At the rev-vdW-DF2//PBE0-D3(BJ) level, the gas-phase reaction CH2CCHNH2 → CHCCHNH2 + H (remark: not checked against measurements) shows a molar enthalpy of reaction at 298 K of 355.0 kJ/mol.
At the PBE0-D3(BJ)//ωB97X-D3(BJ) level, InCp + HCl → InCl + CpH (gas phase) shows an enthalpy change from reactants to products at 298 K of -28.0 kJ/mol.
According to r2SCAN-D4//ωB97X-D3(BJ), the gas-phase abstraction reaction of SiCl(CH$_{3}$)$_{3}$ with GeH$_{3}$ to give Si(CH$_{3}$)$_{3}$ and GeH$_{3}$Cl has an enthalpy change from reactants to products at 298 K of 81.6 kJ/mol.
According to CCSD(T)//ωB97X-D3(BJ), the gas-phase ligand exchange Si(CH$_{3}$)$_{3}$(N(CH$_{3}$)$_{2}$) + PH$_{3}$ → CH$_{3}$N(CH$_{3}$)Si(CH$_{3}$)$_{2}$PH$_{2}$ + CH$_{4}$ has an enthalpy change from reactants to products at 298 K of -25.0 kJ/mol.
At the ωB97M-V//ωB97X-D3(BJ) level, the gas-phase protolysis W(OH)3Br2 + H2O → W(OH)4Br + HBr (remark: this method missed its lab check on transition metals' reaction enthalpies; strong spin-orbit coupling is left out) shows an enthalpy change from reactants to products at 298 K of 9.9 kJ/mol, a ΔG$_{rxn}$ (100 °C, 1 bar) of 11.8 kJ/mol, a ΔG$_{rxn}$ (200 °C, 1 bar) of 11.8 kJ/mol, a ΔG$_{rxn}$ (300 °C, 1 bar) of 11.7 kJ/mol and a ΔG$_{rxn}$ (400 °C, 1 bar) of 11.4 kJ/mol.
At the r2SCAN-D4//ωB97X-D3(BJ) level, the gas-phase protolysis Cu(P(CH3)3)(acac) + HI → Cu(P(CH3)3)I + Hacac (Hacac: acetylacetone (enol), acac: acetylacetonate) (remark: the same calculation in ωB97M-V missed its lab check on transition metals' reaction enthalpies) shows an enthalpy change from reactants to products at 298 K of -64.2 kJ/mol.
At the PW6B95-D3(BJ)//ωB97X-D3(BJ) level, the vapor-phase protonolysis CpRh(η⁴-C4H6) + HCl → Rh(CH$_{2}$CHCHCH$_{2}$)Cl + CpH (remark: the same calculation in ωB97M-V missed its lab check on transition metals' reaction enthalpies) shows an enthalpy change from reactants to products at 298 K of 96.1 kJ/mol.
According to PBE0-D3(BJ)//ωB97X-D3(BJ), the gas-phase ligand exchange Cu(acac)2 + AlI3 → Cu(acac)I + Al(acac)I2 (acac: acetylacetonate) (remark: not checked against measurements) has an enthalpy change from reactants to products at 298 K of -144.5 kJ/mol.
At the PBE0-D3(BJ)//ωB97X-D3(BJ) level, the gas-phase reaction HfCpCl3 + Si(OH)(OSiH3)3 → Hf(OH)Cl3 + Si(OSiH3)3(cyclo[CHCHCHCHCH]) (second reactant: a molecular model of a lone silanol; surface modeled: silica) (remark: not checked against measurements) shows an enthalpy change from reactants to products at 298 K of 107.5 kJ/mol.
According to PBE0-D3(BJ)//ωB97X-D3(BJ), the gas-phase conversion of SiHClF$_{2}$ to SiHF$_{3}$ via protonolysis by HF with release of HCl has an enthalpy change from reactants to products at 298 K of -50.1 kJ/mol.
At the ωB97M-V//ωB97X-D3(BJ) level, the gas-phase oxygen transfer Ir(hfac)(CO) + N2O → IrO(hfac)(CO) + N2 (hfac: hexafluoroacetylacetonate) (remark: this method missed its lab check on transition metals' reaction enthalpies; strong spin-orbit coupling is left out) shows an enthalpy change from reactants to products at 298 K of -231.4 kJ/mol, a ΔG$_{rxn}$ (100 °C, 1 bar) of -234.5 kJ/mol, a ΔG$_{rxn}$ (200 °C, 1 bar) of -235.3 kJ/mol, a ΔG$_{rxn}$ (300 °C, 1 bar) of -236.2 kJ/mol and a ΔG$_{rxn}$ (400 °C, 1 bar) of -237.2 kJ/mol.
At the PBE0-D3(BJ)//ωB97X-D3(BJ) level, the gas-phase formation of ZrClF$_{3}$ and BCl$_{2}$F from ZrF$_{4}$ and BCl$_{3}$ via ligand exchange (remark: not checked against measurements) shows an enthalpy change from reactants to products at 298 K of -36.6 kJ/mol.
At the CCSD(T)//ωB97X-D3(BJ) level, the ligand-exchange pathway from RuCl4 + GeH4 to RuHCl3 + GeH3Cl in the gas phase (remark: not checked against measurements; a ground state's spin is unsure) shows an enthalpy change from reactants to products at 298 K of -54.9 kJ/mol.
According to ωB97M-V//ωB97X-D3(BJ), the gas-phase formation of MoO$_{2}$(C$_{2}$H$_{5}$)$_{2}$ and Zn(C$_{2}$H$_{5}$)Cl from MoO$_{2}$(C$_{2}$H$_{5}$)Cl and Zn(C$_{2}$H$_{5}$)$_{2}$ via ligand exchange (remark: not checked against measurements) has an enthalpy change from reactants to products at 298 K of -28.4 kJ/mol, a ΔG$_{rxn}$ (100 °C, 1 bar) of -24.1 kJ/mol, a ΔG$_{rxn}$ (200 °C, 1 bar) of -23.0 kJ/mol, a ΔG$_{rxn}$ (300 °C, 1 bar) of -22.0 kJ/mol and a ΔG$_{rxn}$ (400 °C, 1 bar) of -21.0 kJ/mol.
According to ωB97M-V//ωB97X-D3(BJ), the gas-phase protolysis MnCp2 + CH3CH2OH → Mn(CH3CH2O)Cp + CpH (remark: this method missed its lab check on transition metals' reaction enthalpies; a ground state's spin is unsure) has an enthalpy change from reactants to products at 298 K of 43.3 kJ/mol, a ΔG$_{rxn}$ (100 °C, 1 bar) of 34.4 kJ/mol, a ΔG$_{rxn}$ (200 °C, 1 bar) of 32.4 kJ/mol, a ΔG$_{rxn}$ (300 °C, 1 bar) of 30.6 kJ/mol and a ΔG$_{rxn}$ (400 °C, 1 bar) of 29.0 kJ/mol.
According to PW6B95-D3(BJ)//ωB97X-D3(BJ), the gas-phase abstraction Zr(N(CH$_{3}$)$_{2}$)4 + H → Zr(CH$_{3}$NCH$_{2}$)(N(CH$_{3}$)$_{2}$)3 + H$_{2}$ (remark: the same calculation in ωB97M-V missed its lab check on transition metals' reaction enthalpies) has an enthalpy change from reactants to products at 298 K of -74.3 kJ/mol.
According to PBE0-D3(BJ)//ωB97X-D3(BJ), the gas-phase ligand exchange SnCl2 + Si(CH3)3(N(CH3)2) → Sn(N(CH3)2)Cl + SiCl(CH3)3 (remark: not checked against measurements) has an enthalpy change from reactants to products at 298 K of 13.9 kJ/mol.
According to ωB97M-V//ωB97X-D3(BJ), the gas-phase protolysis SiF4 + PH3 → PH2SiF3 + HF has an enthalpy change from reactants to products at 298 K of 129.3 kJ/mol, a ΔG$_{rxn}$ (100 °C, 1 bar) of 122.7 kJ/mol, a ΔG$_{rxn}$ (200 °C, 1 bar) of 120.7 kJ/mol, a ΔG$_{rxn}$ (300 °C, 1 bar) of 118.4 kJ/mol and a ΔG$_{rxn}$ (400 °C, 1 bar) of 116.0 kJ/mol.
According to PW6B95-D3(BJ)//ωB97X-D3(BJ), Cu(iPr-amd) + NH$_{2}$ → Cu(CH$_{3}$CH(CH$_{2}$)NC(CH$_{3}$)NCH(CH$_{3}$)CH$_{3}$) + NH$_{3}$ (gas-phase abstraction) (iPr-amd: N,N'-diisopropylacetamidinate) (remark: the same calculation in ωB97M-V missed its lab check on transition metals' reaction enthalpies) has an enthalpy change from reactants to products at 298 K of -59.4 kJ/mol.
According to ωB97M-V//ωB97X-D3(BJ), the gas-phase oxidative addition NbHCp2 + CH3OH → NbH2(CH3O)Cp2 (remark: this method missed its lab check on transition metals' reaction enthalpies; the path may end in a higher isomer of the product) has an enthalpy change from reactants to products at 298 K of -83.3 kJ/mol, a ΔG$_{rxn}$ (100 °C, 1 bar) of -15.2 kJ/mol, a ΔG$_{rxn}$ (200 °C, 1 bar) of 3.3 kJ/mol, a ΔG$_{rxn}$ (300 °C, 1 bar) of 21.7 kJ/mol and a ΔG$_{rxn}$ (400 °C, 1 bar) of 40.0 kJ/mol.
According to ωB97M-V//ωB97X-D3(BJ), the gas-phase formation of Sn(CH$_{3}$)$_{3}$Cl and Si(CH$_{3}$)$_{4}$ from Sn(CH$_{3}$)$_{4}$ and SiCl(CH$_{3}$)$_{3}$ via ligand exchange (remark: not checked against measurements) has an enthalpy change from reactants to products at 298 K of -15.8 kJ/mol, a ΔG$_{rxn}$ (100 °C, 1 bar) of -14.4 kJ/mol, a ΔG$_{rxn}$ (200 °C, 1 bar) of -14.0 kJ/mol, a ΔG$_{rxn}$ (300 °C, 1 bar) of -13.6 kJ/mol and a ΔG$_{rxn}$ (400 °C, 1 bar) of -13.2 kJ/mol.
According to CCSD(T)//ωB97X-D3(BJ), the gas-phase reaction between Ti(CH$_{3}$)Cl$_{3}$ and SiF$_{2}$ yielding the insertion product Ti(SiClF$_{2}$)(CH$_{3}$)Cl$_{2}$ (remark: the same calculation in ωB97M-V missed its lab check on transition metals' reaction enthalpies) has an enthalpy change from reactants to products at 298 K of -39.5 kJ/mol.
At the r2SCAN-D4//ωB97X-D3(BJ) level, the gas-phase protolysis Cu(P(CH3)3)Cp + HI → Cu(P(CH3)3)I + CpH (remark: the same calculation in ωB97M-V missed its lab check on transition metals' reaction enthalpies) shows an enthalpy change from reactants to products at 298 K of -64.9 kJ/mol.
At the CCSD(T)//ωB97X-D3(BJ) level, the gas-phase abstraction Si(CH3)3(N(CH3)2) + Cl → Si(CH2)(CH3)2(N(CH3)2) + HCl shows an enthalpy change from reactants to products at 298 K of -6.5 kJ/mol.
According to ωB97M-V//ωB97X-D3(BJ), the gas-phase protolysis Rh(CH2CHCHCH2)Cp + CH3C(O)OH → Rh(CH2CHCHCH2)(CH3C(O)O) + CpH (remark: this method missed its lab check on transition metals' reaction enthalpies) has an enthalpy change from reactants to products at 298 K of 93.7 kJ/mol, a ΔG$_{rxn}$ (100 °C, 1 bar) of 91.2 kJ/mol, a ΔG$_{rxn}$ (200 °C, 1 bar) of 91.0 kJ/mol, a ΔG$_{rxn}$ (300 °C, 1 bar) of 90.8 kJ/mol and a ΔG$_{rxn}$ (400 °C, 1 bar) of 90.8 kJ/mol.
According to r2SCAN-D4//ωB97X-D3(BJ), the gas-phase protolysis Ti(CH3O)3Br + CH3OH → Ti(CH3O)4 + HBr (remark: the same calculation in ωB97M-V missed its lab check on transition metals' reaction enthalpies) has an enthalpy change from reactants to products at 298 K of 35.0 kJ/mol.
According to r2SCAN-D4//ωB97X-D3(BJ), the gas-phase reaction Ir(Me-amd)(CO) + H$_{2}$O → IrH(Me-amd)(OH)(CO) (Me-amd: N,N'-dimethylacetamidinate) (remark: the same calculation in ωB97M-V missed its lab check on transition metals' reaction enthalpies) has an enthalpy change from reactants to products at 298 K of -140.2 kJ/mol.
At the ωB97M-V//ωB97X-D3(BJ) level, the gas-phase protolysis MoCp2Cl2 + CH3OH → Mo(CH3O)CpCl2 + CpH (remark: this method missed its lab check on transition metals' reaction enthalpies) shows an enthalpy change from reactants to products at 298 K of 64.2 kJ/mol, a ΔG$_{rxn}$ (100 °C, 1 bar) of 48.0 kJ/mol, a ΔG$_{rxn}$ (200 °C, 1 bar) of 44.1 kJ/mol, a ΔG$_{rxn}$ (300 °C, 1 bar) of 40.4 kJ/mol and a ΔG$_{rxn}$ (400 °C, 1 bar) of 36.8 kJ/mol.
According to ωB97M-V//ωB97X-D3(BJ), the gas-phase formation of GeH$_{3}$CH$_{2}$CH$_{3}$ and AlH(C$_{2}$H$_{5}$)$_{2}$ from GeH$_{4}$ and Al(C$_{2}$H$_{5}$)$_{3}$ via ligand exchange (remark: not checked against measurements) has an enthalpy change from reactants to products at 298 K of 9.1 kJ/mol, a ΔG$_{rxn}$ (100 °C, 1 bar) of -2.9 kJ/mol, a ΔG$_{rxn}$ (200 °C, 1 bar) of -6.8 kJ/mol, a ΔG$_{rxn}$ (300 °C, 1 bar) of -10.9 kJ/mol and a ΔG$_{rxn}$ (400 °C, 1 bar) of -15.0 kJ/mol.
According to CCSD(T)//ωB97X-D3(BJ), the gas-phase addition pathway from MoOCl$_{3}$ + Si$_{2}$H$_{6}$ to Mo(SiH$_{3}$O)(SiH$_{3}$)Cl$_{3}$ (remark: not checked against measurements) has an enthalpy change from reactants to products at 298 K of -47.1 kJ/mol.
At the r2SCAN-D4//ωB97X-D3(BJ) level, the gas-phase proton-transfer ligand exchange between WOF$_{4}$ and CH$_{3}$C(O)OH forming WO(CH$_{3}$C(O)O)F$_{3}$ + HF (remark: the same calculation in ωB97M-V missed its lab check on transition metals' reaction enthalpies) shows an enthalpy change from reactants to products at 298 K of 6.9 kJ/mol.
According to r2SCAN-D4//ωB97X-D3(BJ), the gas-phase formation of Ge(CH$_{2}$CH$_{3}$)$_{4}$ and ZnH(C$_{2}$H$_{5}$) from GeH(CH$_{2}$CH$_{3}$)$_{3}$ and Zn(C$_{2}$H$_{5}$)$_{2}$ via ligand exchange (remark: not checked against measurements) has an enthalpy change from reactants to products at 298 K of -14.2 kJ/mol.